{"formula": "bilayer of α-In2Se3-type In2Te3 (fourfold side down) in AbBcA CaAbC stacking", "case": "sites lettered from the bottom, anions in capitals", "xc": "r²SCAN+rVV10", "remark": "not checked against measurements; rough, as the gap is nearly or fully closed; a layer's own planes slip at some shifts, so it may keep its form only by symmetry", "energy above the AbBcA BcCaB stacking [meV per unit cell]": 7.81, "change in electrostatic potential from the bottom vacuum to the top vacuum [mV]": -1848.9, "electron transfer from the bottom layer to the top layer [×10¹² cm⁻²]": -3.81}